Calculated properties

## Y2Sc3In4 [Pnma]
r2SCAN results
states at the Fermi level: 0.70 per eV per atom